Calculations on RbV3O8 (space group P21/m) with r²SCAN+rVV10 yield a net spin moment of 0.0 μB/atom.